DFT results

Task: estimate the GGA-PBEsol result for intermetallic Ru4Fe2NiAl7 (#12).
Answer: formation energy per atom -0.58 eV/atom

Task: estimate the GGA-PBEsol result for the lead iridium bismuth oxide Pb2IrBiO6 (#148).
Answer: formation energy per atom -1.02 eV/atom

Task: estimate the MACE-MPA-0 (machine-learned potential) result for Lu3In5 (Cmmm).
Answer: formation energy per atom -0.37 eV/atom

Task: estimate the HSE result for C3H9Br2IO (#15).
Answer: formation energy per atom -0.30 eV/atom

Q: What does MACE-MPA-0 (machine-learned potential) give for the strontium gallium oxide Sr6Ga2O (#225)?
A: The formation energy per atom is -0.71 eV/atom.

Q: What does r²SCAN-L give for intermetallic Sr2Ir (#225)?
A: The formation energy per atom is -0.18 eV/atom.

Q: What does r²SCAN give for AsHfSbZr (#164)?
A: The formation energy per atom is -1.04 eV/atom.

Task: estimate the r²SCAN result for Pb2SSe3Zn2 (#160).
Answer: formation energy per atom -0.62 eV/atom

Task: estimate the GGA-PBEsol result for the lead cadmium telluride PbCd4Te5 (#160).
Answer: formation energy per atom -0.31 eV/atom

Task: estimate the PET-OMat-S (machine-learned potential) result for intermetallic YFeIn5 (#123) (remark: not the ground state).
Answer: formation energy per atom -0.19 eV/atom

Task: estimate the GGA-PBEsol result for intermetallic CuMn3Ag2 (#6).
Answer: formation energy per atom 0.31 eV/atom

Task: estimate the optB86b-vdW result for the copper manganese oxide Cu3MnO4 (#65) (remark: doubtful: it includes the strain energy of another functional's geometry).
Answer: formation energy per atom -0.92 eV/atom